First-principles data

At the rSCAN level, YNi2GeAs (I4mm, No. 107) (remark: doubtful: it includes the strain energy of another functional's geometry) shows a formation enthalpy of -0.8 eV/atom.
According to PBEsol, V2Al3 (C2/m) (-1% uniaxial strain along [001]) (remark: without LO-TO splitting) has a highest-frequency Γ mode without LO–TO splitting of 374 cm-1.
According to HISS, zinc-blende CdS (F-43m) (+2% uniaxial strain along [001]) has a calculated minimum direct energy gap of 2.531 eV. As measured, unstrained CdS (sphalerite, F-43m) has a band gap of 2.42 eV (298 K).
At the HSE06 level, L12 FePd3 (Pm-3m, No. 221) (under biaxial strain of +4.5% in the (110) plane) (remark: without LO-TO splitting) shows a highest-frequency Γ mode without LO–TO splitting of 235 cm-1.
According to SevenNet-l3i5 (machine-learned potential), ScSbO4 (C2/m) has a volume per atom of 14 Å^3/atom.
At the LDA level, Ba4ZrSnO8 (Cmmm, No. 65) shows a volume per atom of 16 Å^3/atom.
According to TASK, scheelite-type zirconium silicate (under biaxial strain of +2.4% in the (001) plane, other dimensions fixed) has a calculated band gap of 5.2 eV. When unstrained ZrSiO4 (phase not stated) is measured, the band gap is 6.5 eV (approximate).
At the sX-LDA level, La2PtO2 (I4/mmm, No. 139) shows a calculated band gap of 1.3 eV.
At the r2SCAN level, Al2B3N5 (I-4m2, No. 119) (4 GPa) shows a unit cell dimension a of 2.730 Å, a length of lattice vector c of 20.00 Å, a D_calc of 3.485 g cm⁻³, an average nearest-neighbor distance of 1.674 Å, a shortest bond length from N to its first coordination sphere of 1.615 Å and a maximum distance from N to its first-shell neighbors of 1.810 Å.
According to PBEsol, Zn2SeTe (Pmm2, No. 25) has a volume per atom of 25 Å^3/atom.
According to PBEsol+D3(BJ), Al5Bi3Se3 (Pmm2, No. 25) has a volume per atom of 28 Å^3/atom.
At the rVV10 level, Hf2ZrSSe5 (P3m1, No. 156) (keeping the Hf2TiSSe5 lattice) (remark: doubtful: the gap is so narrow that the bands may be crossed or inverted) shows a calculated band gap of 0.1 eV.